Compound & Symmetry & Method & Remark & net spin moment [Bohr magnetons per atom] \\
\hline
hexagonal AuInO$_{2}$ & P6$_{3}$/mmc, No. 194 & r2SCAN & - & 0.00 \\
LaAl2Ge2 & P-3m1 & PBE & - & 0.00 \\
monoclinic Pd$_{6}$B & C2/c, No. 15 & r2SCAN & - & 0.00 \\
monoclinic ZnIn$_{2}$S$_{4}$ (indium zinc sulfide) & P2$_{1}$/m, No. 11 & r2SCAN+rVV10 & - & 0.00 \\
orthorhombic CaAu & Cmcm, No. 63 & PBE & - & 0.00 \\
hexagonal Ca$_{3}$CrN$_{3}$H & P6$_{3}$/m, No. 176 & r2SCAN+rVV10 & - & 0.00 \\
face-centered tetragonal indium metal & - & PBE & - & 0.00 \\
orthorhombic ErPt & Cmcm, No. 63 & r2SCAN & 4f moments left out & 0.00 \\
tetragonal Rb$_{2}$Zn$_{5}$O$_{6}$ & P-4m2, No. 115 & r2SCAN+rVV10 & - & 0.00 \\
ZnAl2O(BO3)2 & R32 & r2SCAN+rVV10 & - & 0.00 \\
triclinic K$_{2}$H$_{7}$F$_{9}$ & P1, No. 1 & r2SCAN+rVV10 & - & 0.00 \\
cubic CaPt$_{3}$O$_{4}$ & Pm-3n, No. 223 & r2SCAN+rVV10 & - & 0.00 \\